Computed values

formula, case, theory, remark, result
gas-phase reaction SiF4 + NH3 → SiF3(NH2) + HF, -, r²SCAN-D4//PBE0-D3(BJ), -, enthalpy change of the reaction at 298 K 69.1 kJ/mol
gas-phase oxidative addition Ru(PhEt) + Si2H6 → Ru(PhEt)(SiH3)2, PhEt: ethylbenzene, r²SCAN-D4//ωB97X-D3(BJ) (ωB97X-V for some structures), "the same calculation in ωB97M-V missed its lab check on transition metals' reaction enthalpies; a species has a lower, rearranged form; the bond is only partly broken in the product; a species is a high-lying triplet, not what would really form", ΔH of reaction at 298 K -188.5 kJ/mol
gas-phase reaction Si(vinyl)4 → SiH(vinyl)3 + C2H2, -, r²SCAN-D4//PBE0-D3(BJ), not checked against measurements, enthalpy change of the reaction at 298 K 192.2 kJ/mol
gas-phase reaction BiH2Me → BiH + CH4, -, PBE0-D3(BJ), not checked against measurements; spin-orbit coupling is treated only roughly, enthalpy change of the reaction at 298 K -23.9 kJ/mol; reaction entropy at a temperature of 298 K and a pressure of 1 bar 107 J/(mol K)
gas-phase reaction Te(NEtMe)2 + NH3 → Te(NH2)(NEtMe) + HNEtMe, -, ωB97M(2)//PBE0-D3(BJ), not checked against measurements, enthalpy change of the reaction at 298 K 11.2 kJ/mol
gas-phase reaction Al(CH3CH(CH3)O)(C2H5)2 → Al(C2H5)2(CH3) + CH3CHO, -, ωB97M(2)//PBE0-D3(BJ), not checked against measurements, molar reaction enthalpy at 298 K 178.0 kJ/mol
gas-phase reaction cyclo[CH2CH2CH2CH2CHCH] → chd + H2, "chd: 1,3-cyclohexadiene", rev-vdW-DF2//PBE0-D3(BJ), not checked against measurements, molar reaction enthalpy at 298 K 98.9 kJ/mol
gas-phase abstraction Pt(MeCp)(CH3)3 + NH2 → Pt(MeCp)(CH2)(CH3)2 + NH3, -, r²SCAN-D4//ωB97X-D3(BJ), the same calculation in ωB97M-V missed its lab check on transition metals' reaction enthalpies, ΔH of reaction at 298 K -35.4 kJ/mol
gas-phase reaction AlH(CH3)I → Al(CH3) + HI, -, CCSD(T)//PBE0-D3(BJ), the same calculation in ωB97M-V missed its lab check, molar reaction enthalpy at 298 K 256.0 kJ/mol
gas-phase reaction Mo(OiPr)5 → Mo(OH)(OiPr)4 + propene, -, PBE0-D3(BJ), not checked against measurements, enthalpy change of the reaction at 298 K 76.1 kJ/mol; reaction entropy at a temperature of 298 K and a pressure of 1 bar 185 J/(mol K)
gas-phase reaction Hacac → CH3C(O)CHCCH2 + H2O, Hacac: acetylacetone (enol), RPBE//PBE0-D3(BJ), not checked against measurements, molar reaction enthalpy at 298 K 144.4 kJ/mol
the gas-phase ligand exchange InCp + AlCl3 → InCl + AlCpCl2, -, CCSD(T)//ωB97X-D3(BJ), not checked against measurements, ΔH of reaction at 298 K 46.7 kJ/mol
the gas-phase reaction WHBr4 → WBr3 + HBr, -, PBE0-D3(BJ), not checked against measurements, enthalpy change of the reaction at 298 K 142.6 kJ/mol; reaction entropy at a temperature of 298 K and a pressure of 1 bar 148 J/(mol K)
gas-phase reaction Si(CH3)3(OH) → C2H6 + Si(CH3)(OH), -, ωB97M(2)//PBE0-D3(BJ), not checked against measurements, molar reaction enthalpy at 298 K 229.0 kJ/mol
gas-phase proton-transfer reaction In(CH3)3 + HCOOH → In(HCOO)(CH3)2 + CH4, -, CCSD(T)//ωB97X-D3(BJ), -, ΔH of reaction at 298 K -166.9 kJ/mol
gas-phase reaction Ir(CH2CHCHCH2)Cp → IrCp + CH2CHCHCH2, -, optB88-vdW//PBE0-D3(BJ), not checked against measurements, molar reaction enthalpy at 298 K 429.9 kJ/mol